DFT results

We ran r2SCAN on L12 Fe3Ge and found that its theoretical density is 8.11 g cm⁻³, its energy above the convex hull of competing phases is -41 meV/atom, its E_coh per atom is 4.54 eV atom⁻¹ and its DOS at EF is 0.35 per eV per atom. When Dion–Jacobson RbLaTa2O7 is calculated with r2SCAN+rVV10, the theoretical density is 6.96 g cm⁻³, the energy above the convex hull of competing phases is 14 meV/atom and the E_coh per atom is 7.04 eV atom⁻¹. We ran r2SCAN+U on ZnMoF6 in R-3, no. 148 and found that its theoretical density is 4.35 g cm⁻³ and its energy above the convex hull of competing phases is -25 meV/atom. When EuTiBO5 in C2/c is calculated with r2SCAN, the theoretical density is 5.72 g cm⁻³, the energy above the convex hull of competing phases is 89 meV/atom and the E_coh per atom is 6.46 eV atom⁻¹. We ran r2SCAN+rVV10 on C1b MnRhSb and found that its theoretical density is 8.28 g cm⁻³, its energy above the convex hull of competing phases is 35 meV/atom, its E_coh per atom is 4.48 eV atom⁻¹ and its DOS at EF is 0.57 per eV per atom. We ran r2SCAN+D4 on RhO(OH) in Pmn21 and found that its theoretical density is 6.92 g cm⁻³. When Cs3Co2O5 in P2_12_12_1, no. 19 is calculated with r2SCAN+U, the theoretical density is 4.81 g cm⁻³ and the energy above the convex hull of competing phases is 44 meV/atom. When CrV3O8 in Cm, no. 8 is calculated with r2SCAN+U, the theoretical density is 4.65 g cm⁻³, the energy above the convex hull of competing phases is 25 meV/atom and the DOS at EF is 0.03 per eV per atom. We ran r2SCAN+rVV10 on Ta5C4S in R-3m, no. 166 and found that its theoretical density is 12.98 g cm⁻³, its E_coh per atom is 8.36 eV atom⁻¹ and its DOS at EF is 0.37 per eV per atom. We ran r2SCAN+rVV10 on Zr3Co4Sn3 in Imm2, no. 44 and found that its theoretical density is 8.25 g cm⁻³, its energy above the convex hull of competing phases is 25 meV/atom, its E_coh per atom is 5.27 eV atom⁻¹ and its DOS at EF is 0.55 per eV per atom. When Tl3Mg2F7 in I4/mmm is calculated with r2SCAN, the theoretical density is 6.11 g cm⁻³, the energy above the convex hull of competing phases is 135 meV/atom and the E_coh per atom is 4.06 eV atom⁻¹. When KCrTe2 in Fd-3m, no. 227 is calculated with r2SCAN, the theoretical density is 4.92 g cm⁻³, the energy above the convex hull of competing phases is 69 meV/atom and the E_coh per atom is 2.97 eV atom⁻¹. When Co3Be2B4 in P6/mmm, no. 191 is calculated with r2SCAN, the theoretical density is 5.82 g cm⁻³, the E_coh per atom is 5.37 eV atom⁻¹ and the DOS at EF is 0.17 per eV per atom. Measurements on VO (cubic, defect NaCl type, Fm-3m) find a density of 5.76 g/cm³. When VO in P4_2/mmc, no. 131 is calculated with r2SCAN+U, the theoretical density is 4.59 g cm⁻³. When Li3Co2(PO4)(P2O7) in P1, no. 1 is calculated with r2SCAN+U, the theoretical density is 2.96 g cm⁻³. When CaRh2Si2 in I4/mmm, no. 139 is calculated with r2SCAN, the theoretical density is 6.04 g cm⁻³, the energy above the convex hull of competing phases is -115 meV/atom, the E_coh per atom is 5.51 eV atom⁻¹ and the DOS at EF is 0.28 per eV per atom. When Ca2AlSi2 in Cmcm, no. 63 is calculated with r2SCAN, the theoretical density is 2.35 g cm⁻³, the energy above the convex hull of competing phases is 28 meV/atom, the E_coh per atom is 3.90 eV atom⁻¹ and the DOS at EF is 0.28 per eV per atom. We ran r2SCAN+U on Sr4Fe2O7 in C2/m and found that its theoretical density is 5.14 g cm⁻³ and its energy above the convex hull of competing phases is 26 meV/atom. We ran r2SCAN on VMoPd6 in P6_3/mmc, no. 194 and found that its theoretical density is 10.98 g cm⁻³, its E_coh per atom is 4.49 eV atom⁻¹ and its DOS at EF is 0.696 per eV per atom. When Fe3Co3SiP2 in P-62m is calculated with r2SCAN, the theoretical density is 7.23 g cm⁻³, the energy above the convex hull of competing phases is 51 meV/atom, the E_coh per atom is 4.78 eV atom⁻¹ and the DOS at EF is 0.44 per eV per atom. As measured, B6As (R-3m) has a density of 3.583 g/cm³ (boron carbide type, rhombohedral, 300 K, X-ray). When B6As in R-3m is calculated with r2SCAN+rVV10, the theoretical density is 3.61 g cm⁻³, the energy above the convex hull of competing phases is -177 meV/atom and the E_coh per atom is 6.05 eV atom⁻¹. When TiWRu2 in Fm-3m, no. 225 (treated as non-magnetic) is calculated with r2SCAN, the theoretical density is 12.29 g cm⁻³, the E_coh per atom is 6.52 eV atom⁻¹ and the DOS at EF is 1.64 per eV per atom. When SrAg4As2 in R-3m, no. 166 is calculated with r2SCAN, the theoretical density is 7.57 g cm⁻³, the energy above the convex hull of competing phases is 27 meV/atom and the DOS at EF is 0.08 per eV per atom. We ran r2SCAN on TaIr2 in P6_3/mmc, no. 194 and found that its theoretical density is 20.52 g cm⁻³, its energy above the convex hull of competing phases is 62 meV/atom, its E_coh per atom is 8.06 eV atom⁻¹ and its DOS at EF is 0.54 per eV per atom. When double perovskite LiSr2OsO6 is calculated with r2SCAN, the theoretical density is 6.45 g cm⁻³, the energy above the convex hull of competing phases is -50 meV/atom, the E_coh per atom is 5.27 eV atom⁻¹ and the DOS at EF is 0.37 per eV per atom. When NiReF6 in R-3, no. 148 is calculated with r2SCAN+U, the theoretical density is 5.95 g cm⁻³ and the energy above the convex hull of competing phases is -31 meV/atom. When Sr2CaNpN4 in Fmm2 is calculated with r2SCAN, the theoretical density is 6.44 g cm⁻³ and the E_coh per atom is 4.88 eV atom⁻¹. When Co2GeSe3 in P2_1, no. 4 is calculated with r2SCAN, the theoretical density is 7.43 g cm⁻³, the energy above the convex hull of competing phases is 88 meV/atom, the E_coh per atom is 3.73 eV atom⁻¹ and the DOS at EF is 0.05 per eV per atom. We ran r2SCAN on Cu2ZnTiSe4 in I-42m and found that its theoretical density is 5.26 g cm⁻³ and its E_coh per atom is 3.72 eV atom⁻¹. Experimentally, CrO3 (Ama2) has a density of 2.82 g/cm³ (single crystal, X-ray density, X-ray diffraction) and a cohesive energy of 1733.6 kJ/mol, or 4.4919 eV per atom (298.15 K, atomisation enthalpy at 298 K). We ran r2SCAN+rVV10 on CrO3 in Ama2 and found that its theoretical density is 3.02 g cm⁻³, its energy above the convex hull of competing phases is 42 meV/atom and its E_coh per atom is 4.73 eV atom⁻¹. We ran r2SCAN+rVV10 on SrNi3O6 in C2/m, no. 12 and found that its theoretical density is 4.97 g cm⁻³ and its E_coh per atom is 4.93 eV atom⁻¹. Experimentally, GaBr2 (phase not stated) has a density of 3.46 g/cm³. When GaBr2 in Pnna, no. 52 is calculated with r2SCAN+rVV10, the theoretical density is 4.15 g cm⁻³, the energy above the convex hull of competing phases is 21 meV/atom and the E_coh per atom is 2.82 eV atom⁻¹.